DFT results

Compound & Space group & Case & Theory & Remark & Result \\
\hline
cubic diamond (C) & - & vacancy, net spin moment: 0 μB for charge 0, 1 μB for charge -1, metastable defect configuration for charge -1 & HISS & the spin is unsure; may be a broken-symmetry spin state; such values missed their lab check & vertical emission energy for radiative capture of an electron by the defect in charge state 0 2.86 eV; vertical optical ionization energy, electron to the conduction band, initial charge state -1 3.12 eV; vertical emission energy for radiative capture of a hole by the defect in charge state -1 2.90 eV; vertical optical ionization energy, hole to the valence band, initial charge state 0 3.16 eV \\
beta-Ga2O3 & C2/m & Li on Ga's site, on the Ga site with 6 O neighbours at a mean 2.00 Å, net spin 1 μB at charge -1 and 0 μB at charge -2, in a metastable form at charge -1 & DD-r²SCAN & such values missed their lab check & vertical emission energy for radiative capture of an electron by the defect in charge state -1 2.05 eV; vertical optical ionization energy, electron to the conduction band, initial charge state -2 4.54 eV \\
monoclinic HfO$_{2}$ & - & nickel-for-hafnium substitution, total spin moment of 1 μB in the +1 charge state and 2 μB in the 0 charge state & r²SCAN & the same atoms are lower as another defect; the spin is unsure; a lower electronic state was found; such energies were too low in their lab check & vertical emission energy for radiative capture of an electron by the defect in charge state +1 3.16 eV \\
4H-SiC & - & gallium–vacancy defect pair (Ga$_\text{Si}$–V$_\text{C}$), on a hexagonal Si lattice site and a quasi-cubic C lattice site, total spin moment 0 μB in the +1 charge state and 1 μB in the 0 charge state & r²SCAN & such energies were too low in their lab check & vertical emission energy for radiative capture of an electron by the defect in charge state +1 0.52 eV; vertical optical ionization energy, electron to the conduction band, initial charge state 0 1.43 eV; vertical emission energy for radiative capture of a hole by the defect in charge state 0 1.18 eV; vertical optical ionization energy, hole to the valence band, initial charge state +1 2.08 eV \\
monoclinic ZrO$_{2}$ & - & rhodium-for-zirconium substitution, total spin moment of 0 μB in the -1 charge state and 1 μB in the -2 charge state & DD-r²SCAN & one charge is never the lowest (negative U); the host also self-traps holes; such values missed their lab check & vertical emission energy for radiative capture of a hole by the defect in charge state -2 2.90 eV; vertical optical ionization energy, hole to the valence band, initial charge state -1 5.57 eV \\
GaN & - & zinc-for-gallium substitution, total spin moment of 1 μB in the 0 charge state and 0 μB in the -1 charge state & r²SCAN & depends on the cell's size; such energies were too low in their lab check & vertical emission energy for radiative capture of an electron by the defect in charge state 0 1.98 eV; vertical optical ionization energy, electron to the conduction band, initial charge state -1 2.34 eV; vertical optical ionization energy, hole to the valence band, initial charge state 0 0.38 eV \\
β-Si$_{3}$N$_{4}$ & - & niobium-for-silicon substitution, total spin moment of 0 μB in the +1 charge state and 1 μB in the 0 charge state & DD-r²SCAN & such values missed their lab check & vertical emission energy for radiative capture of an electron by the defect in charge state +1 3.21 eV; vertical optical ionization energy, electron to the conduction band, initial charge state 0 4.70 eV; vertical emission energy for radiative capture of a hole by the defect in charge state 0 2.25 eV; vertical optical ionization energy, hole to the valence band, initial charge state +1 3.75 eV \\
InGaZnO4 & P2/m & interstitial N, with its cations ordered, net spin 0 μB at charge +5 and 1 μB at charge +4 & DD-r²SCAN & a lower electronic state was found; one charge is never the lowest (negative U); an unsure charge correction; such values missed their lab check & vertical emission energy for radiative capture of an electron by the defect in charge state +5 1.72 eV; vertical optical ionization energy, hole to the valence band, initial charge state +5 2.36 eV \\
Si & - & titanium interstitial, total spin moment of 3 μB in the +1 charge state and 2 μB in the 0 charge state & DD-r²SCAN & this level is far from its measurements; such values missed their lab check & vertical emission energy for radiative capture of an electron by the defect in charge state +1 0.10 eV; vertical optical ionization energy, electron to the conduction band, initial charge state 0 0.19 eV; vertical emission energy for radiative capture of a hole by the defect in charge state 0 0.96 eV; vertical optical ionization energy, hole to the valence band, initial charge state +1 1.04 eV \\
alpha-quartz SiO$_{2}$ & No. 154 & copper interstitial, net spin moment: 1 μB for charge 0, 0 μB for charge -1, metastable defect configuration for charge 0 & DD-r²SCAN & one charge is never the lowest (negative U); such values missed their lab check & vertical emission energy for radiative capture of an electron by the defect in charge state 0 3.62 eV; vertical optical ionization energy, electron to the conduction band, initial charge state -1 6.14 eV; vertical emission energy for radiative capture of a hole by the defect in charge state -1 4.44 eV; vertical optical ionization energy, hole to the valence band, initial charge state 0 6.96 eV \\
alpha-Al$_{2}$O$_{3}$ & No. 167 & iron-for-aluminum substitution, total spin moment of 3 μB in the +2 charge state and 2 μB in the +1 charge state & r²SCAN & such energies were too low in their lab check & vertical emission energy for radiative capture of an electron by the defect in charge state +2 5.89 eV; vertical optical ionization energy, hole to the valence band, initial charge state +2 1.26 eV \\
zinc blende SiGe & No. 216 & tungsten interstitial, atomically ordered alloy, net magnetization 1 μB/cell (q = +1), 0 μB/cell (q = 0) & DD-r²SCAN & such values missed their lab check & vertical emission energy for radiative capture of an electron by the defect in charge state +1 0.74 eV; vertical optical ionization energy, electron to the conduction band, initial charge state 0 0.92 eV; vertical emission energy for radiative capture of a hole by the defect in charge state 0 0.18 eV; vertical optical ionization energy, hole to the valence band, initial charge state +1 0.36 eV \\